Simulation summary

Formula	Space group	Case	Functional	Remark	Result
elementary step CpHf(N(CH<sub>3</sub>)<sub>2</sub>)2* → CpHf(N(CH<sub>3</sub>)<sub>2</sub>)* + N(CH<sub>3</sub>)<sub>2</sub>* over HfN(100) with mixed Hf/N termination	-	-	harmonic transition-state theory on RPBE//rev-vdW-DF2	-	log10 of the forward rate constant in s⁻¹ at 200 °C 7.0; log10 of the forward rate constant in s⁻¹ at 300 °C 8.2; log10 of the forward rate constant in s⁻¹ at 400 °C 9.0; log10(k<sub>rev</sub>/s⁻¹) at 300 °C, per site at unit coverages 2.2
short-circuited stack of SrO-ended SrRuO<sub>3</sub>(001) bottom electrode, tetragonal P4mm PbTiO<sub>3</sub> (001) film and SrO-ended SrMoO<sub>3</sub>(001) top electrode	-	17 cation planes thick, ending in TiO2, cubic perovskite SrRuO3 and cubic perovskite SrMoO3 strained to fit the film, abrupt single-domain model, polarized away from the top interface, at the interface that the polarization points away from	r2SCAN+rVV10	not checked against measurements	areal density of contacts between titanium in the film and strontium in the electrode 26.6 per nm²; shortest Ti(film)–Sr(electrode) distance 3.35 Å; average Ti(film)–Sr(electrode) contact distance 3.35 Å; areal density of contacts between lead in the film and strontium in the electrode 6.6 per nm²; shortest Pb(film)–Sr(electrode) distance 4.06 Å; average Pb(film)–Sr(electrode) contact distance 4.06 Å
amorphous In-Ga-Zn oxide (In:Ga:Zn = 5:1:6)	-	In atom (bonded to 6 O at 2.11 to 2.34 Å), defect-free, quenched sample 6	HSE06 on r2SCAN geometries	such values missed their lab check, which had only other elements; a learned potential made the glass	¹¹⁵In C_Q -125 MHz
amorphous In-Ga-Zn oxide (In:Ga:Zn = 10:1:1)	-	20 O atoms (those within 4 Å of the defect) at an O vacancy with one H 3.3 Å away (charge -1; as H on metal; the missing O was bonded to 2 Ga and 1 Zn; the metals nearest to the vacant site are Ga at 1.6 Å, In at 2.0 Å, Ga at 2.2 Å, Zn at 3.3 Å and In at 3.7 Å)	r2SCAN	not checked against measurements; a learned potential made the glass; it may ionize in a larger cell; metals trap two of the electrons, and in HSE06 such forms are almost never as stable as charge +1; includes a lasting rearrangement of the glass; without the cell's charged background, about 0.2 eV higher per unit of positive charge	average initial-state O 1s BE shift vs. the same atoms in the defect-free cell -0.04 eV
amorphous Ga<sub>2</sub>O<sub>3</sub>	-	O atom (bonded to 3 Ga; 3.89 Å from the defect) at interstitial H (charge -1; as a hydroxyl; nearest metals Ga at 2.3 Å, Ga at 2.3 Å, Ga at 2.4 Å, Ga at 2.5 Å and Ga at 2.9 Å)	r2SCAN	not checked against measurements; a learned potential made the glass; metals trap two of the electrons; includes a lasting rearrangement of the glass; without the cell's charged background, about 0.2 eV higher per unit of positive charge; with the core hole its sign may differ	initial-state contribution to the O 1s binding energy shift from the average over O atoms in the defect-free film 0.56 eV; initial-state O 1s core-level binding energy shift relative to the same atom in the defect-free structure 0.07 eV
CH<sub>3</sub>OH(ads) → CH<sub>2</sub>OH(ads) + H(ads) on Rh(111) at a PF<sub>3</sub> precoverage of 3.0 nm⁻²	-	surface cell area 1.01 nm²	harmonic transition-state theory on RPBE//rev-vdW-DF2	any barrier to entering the layer is left out	log10 of the reactive sticking coefficient at 300 °C, neglecting site blocking by the layer -10.6
a 4-layer stack of WSi2N4 in AbBcBbA CaAbAaC AbBcBbA BcCaCcB stacking	-	sites lettered from the bottom, anions in capitals	rev-vdW-DF2 with spin-orbit coupling	not checked against measurements	mean electrostatic potential at the atomic positions in layer 2 referenced to that in layer 1 (bottom layer counted first) -132.3 mV; mean electrostatic potential at the atomic positions in layer 3 referenced to that in layer 2 (bottom layer counted first) 136.4 mV; mean electrostatic potential at the atomic positions in layer 4 referenced to that in layer 3 (bottom layer counted first) 135.6 mV
V_O–F complex near the m-HfO<sub>2</sub>(001)/a-SiO<sub>2</sub> interface	-	1.5 Å inside the m-HfO<sub>2</sub> layer, measured from interface 1	r2SCAN	one site in one model; shallow levels aren't counted	most stable charge state for E<sub>F</sub> at the valence band maximum of monoclinic HfO<sub>2</sub> 1 e; stable charge state for a Fermi level at the conduction band bottom of monoclinic HfO<sub>2</sub> -1 e
a shorted capacitor of polar (Pca21) Hf0.5Zr0.5O2 (001) between O-ended RuO2(100) electrodes	-	8 cation planes thick, ordered alloy, rutile RuO2 strained to fit the film, abrupt single-domain model, polarization counted from cubic fluorite, with 1/2 O added for each outermost cation at its top interface, at the top electrode	spin-polarized r2SCAN+rVV10 on geometries relaxed without spin	the same calculation in r2SCAN+rVV10 missed its lab check; sensitive to spin; includes any change in the interface's bonding	Φ<sub>n</sub>(P away from electrode) − Φ<sub>n</sub>(P toward electrode) -0.04 eV
Ru at the Σ3 (112)[1-10] symmetric tilt grain boundary (coherent twin) in bcc W	-	substitutional at W site, 1.36 solute atoms/nm²	LAK + Landauer transport	the same calculation in r2SCAN missed its lab check on pure metals' clean boundaries; the functionals differ widely on the added resistance; may not be converged	solute contribution to the specific grain boundary resistance 0.040 fΩ m²; RA 1.15 fΩ m²; mean electron reflection probability 45.7 %; Landauer conductance per unit area 0.3974 ×10¹⁵ S/m²
single Ni adatom on monolayer h-BN under 1.5% of biaxial tension	-	-	r2SCAN+rVV10	-	shortest interatomic distance to N at the equilibrium adsorption site (lowest in energy) 1.83 Å; h<sub>ad</sub> at the global-minimum site (zero at the clean surface's outermost atom) 1.78 Å; q<sub>Bader</sub> at the most stable adsorption site 0.18 e; adatom spin moment magnitude (Hirshfeld) at the preferred adsorption site 0.00 Bohr magnetons
Mo(110)/a-Al<sub>2</sub>O<sub>3</sub>/Mo(110) MIM structure with 6.2 added oxygen atoms per nm²	-	added N atom (bonded to 1 Al at 1.85 Å and 3 Mo at 1.97 to 2.04 Å; 1.0 Å outside the electrode's outer plane) at N on O's site (1.0 Å outside the electrode's outer plane) in a stack	LAK ΔSCF on r2SCAN geometries	atoms' shifts narrowly missed their lab check; one small model of the interface; the stack has a lower, rebuilt form; includes a wider rearrangement of the stack; atoms move off their sites; the oxide's binding energies are probably too high	N 1s BE (vs. E<sub>F</sub>, calibrated to one measured line) 396.15 eV
exchange reaction In(C<sub>2</sub>H<sub>5</sub>)<sub>2</sub>F(g) + Zn(C<sub>2</sub>H<sub>5</sub>)<sub>2</sub>(g) → In(C<sub>2</sub>H<sub>5</sub>)<sub>3</sub>(g) + Zn(C<sub>2</sub>H<sub>5</sub>)F(g)	-	-	transition-state theory with Eckart tunneling on ωB97M-V//ωB97X-D3(BJ)	not checked against measurements; part of the path wasn't followed, so the barrier may be higher; overstated, as the saddle lies below the reactants	log₁₀ of the second-order rate constant (cm³ molecule⁻¹ s⁻¹) in the infinite-pressure limit at 100 °C -11.2; log₁₀ of the second-order rate constant (cm³ molecule⁻¹ s⁻¹) in the infinite-pressure limit at 200 °C -11.0; log₁₀ of the second-order rate constant (cm³ molecule⁻¹ s⁻¹) in the infinite-pressure limit at 300 °C -11.4; log₁₀ of the second-order rate constant (cm³ molecule⁻¹ s⁻¹) in the infinite-pressure limit at 400 °C -12.0
HBr adsorbed on the bare (111) surface of Si in a (2×2) adatom plus rest-atom reconstruction	-	molecularly adsorbed at 0.65 per nm²	ωB97M-V//r2SCAN+rVV10	the same calculation in r2SCAN+rVV10 missed its lab check; at best metastable, as a reacted form is lower in r2SCAN+rVV10	E<sub>ad</sub> (negative values indicate attraction to the surface) -0.17 eV
near-interface V_Ge in a SiO<sub>2</sub>/Si<sub>0.75</sub>Ge<sub>0.25</sub>(110) stack (Si<sub>0.75</sub>Ge<sub>0.25</sub> strained to the Si lattice)	-	distance into Si<sub>0.75</sub>Ge<sub>0.25</sub> from interface 1: 4.8 Å, first coordination shell of 1 Ge and 3 Si	HISS	one site in one model; a nearby site is lower; a lower state of another sort isn't counted; the carrier is trapped on other atoms nearby; the same calculation in HSE06 missed its lab check	E(0/-1) − E<sub>V</sub>, with E<sub>V</sub> of Si<sub>0.75</sub>Ge<sub>0.25</sub> 0.67 eV
AlH(CH<sub>3</sub>)<sub>2</sub>* → AlH(CH<sub>3</sub>)* + CH<sub>3</sub>* step on a mixed Al/Rh-terminated RhAl(110) slab carrying 3.0 co-adsorbed CH<sub>2</sub>CHCH<sub>2</sub> per nm²	-	surface cell area 1.01 nm²	harmonic transition-state theory on rev-vdW-DF2	this method missed its lab check on clean surfaces' barriers; the saddle has no imaginary mode on a rigid slab	log10 of the forward rate constant in s⁻¹ at 200 °C 2.4; log10 of the forward rate constant in s⁻¹ at 300 °C 4.2; log10 of the forward rate constant in s⁻¹ at 400 °C 5.4; log10(k<sub>rev</sub>/s⁻¹) at 300 °C, per site at unit coverages 3.7; log10 of the reactive sticking coefficient at 300 °C, neglecting site blocking by the layer 0.0
CoSi2	Fm-3m	randomly placed F atoms on Co sites, 2.9 per 100 lattice sites, or 9% of the Co sites	LDA on PBEsol geometries	many defects may have changed form on relaxing; not fully relaxed	density of states at the Fermi level 0.28 states/(eV atom)
monoclinic ZrO2	P21/c	Tc on Zr's site, net spin 0 μB at charge +3 and 1 μB at charge +2	r2SCAN	such values missed their lab check	energy released on relaxing charge state +3 from the equilibrium geometry of charge state +2 to its own 0.66 eV; Huang-Rhys parameter for charge state +3, from the relaxed geometry of charge state +2 14; 1D effective phonon energy ħΩ, charge +3, +3/+2 CCD 38 meV; energy released on relaxing charge state +2 from the equilibrium geometry of charge state +3 to its own 0.76 eV; Huang-Rhys parameter for charge state +2, from the relaxed geometry of charge state +3 16; 1D effective phonon energy ħΩ, charge +2, +3/+2 CCD 39 meV
a single S adatom on Ru(10-10)	-	-	PBEsol	the same calculation in r2SCAN+rVV10 missed its lab check on barriers	lowest-barrier direction's hop activation energy 0.592 eV; E<sub>d</sub> (hopping, second easiest direction) 0.775 eV
ScAl	Pm-3m	suspended 0.6 nm diameter [100]-oriented nanowire, periodic Al<sub>3</sub>Sc<sub>2</sub> cell of 5 atoms, current parallel to the wire, at 300 K	RPBE on rescaled r2SCAN geometries	not checked against measurements; functionals differ widely on its moments	G<sub>ball</sub> 2.81 G₀; ballistic conductance per unit area 0.747 ×10¹⁵ S/m²; (G<sub>bal</sub>/A)/(G<sub>bal</sub>/A)_bulk 1.97; σ/σ<sub>bulk</sub> in the constant relaxation time approximation with τ = τ<sub>bulk</sub> 1.28; majority-spin fraction of the ballistic conductance 44 %
OsSi (osmium monosilicide)	Pm-3m	freestanding 1.78 nm (111) film, 21-layer slab, Si-terminated on both sides	PBEsol on rescaled r2SCAN geometries	not checked against measurements	energy ΔE above the bulk crystal at T = 0 K with diamond-phase Si as the reservoir for atoms in excess of stoichiometry 0.139 eV atom⁻¹; excess energy normalized by nominal surface area (T = 0 K, extra atoms referred to diamond-phase Si) 1.57 J/m^2
F-terminated m-ZrO<sub>2</sub>(-111) (18.0 F nm⁻²)	-	reaction Zr(tfac)* + F* + Htfac(g) → Zr(tfac)2* + HF(g) (tfac = trifluoroacetylacetonate) at a top Zr atom (originally bonded to 6 F; already out on the surface, 6.4 Å from its lattice site), restructured surface, 1.33 nm² supercell	r2SCAN+rVV10	not checked against measurements; crowded by its periodic images; the surface has many rebuilt forms, and lower ones may exist; the surface is metastable, as it has a lower form	reaction energy for uptake of the ligand -0.57 eV
pristine AlN(11-20)	-	reaction PH3(g) → PH2* + H* (dissociative adsorption; PH2 goes to the Al atom and H to the N atom) at two bonded surface atoms (bare Al and bare N), 1.07 nm² supercell	r2SCAN+rVV10	not checked against measurements	reactant E<sub>ad</sub> (negative for exothermic adsorption) -1.05 eV; ΔE<sub>rxn</sub> (separated reactants → product) -1.37 eV
NiGa	Pm-3m	(111) surface, 16.6 Å slab, with a stepped cut in a cell of 4.07 × 7.05 Å, for the Ni atom 1.25 Å below the outermost atom	r2SCAN	-	Bader charge -0.36 e; d<sub>min</sub>(Ni-Ga) 2.451 Å